DFT results

[DFT-PBE] Cr2Ti2MoN5 (R3m): density = 6.464 g/cm³, mean distance to the nearest neighbour = 2.087 Å, lattice constant a = 2.996 Å, lattice constant c = 36.25 Å, mean distance from the Mo site to its 6 nearest neighbours = 2.182 Å
[DFT-r2SCAN] HgPbSe2 (P3m1): density = 6.838 g/cm³, mean distance to the nearest neighbour = 2.746 Å, lattice constant a = 4.373 Å, lattice constant c = 8.295 Å, mean distance from the Se site to its first shell of neighbours = 2.772 Å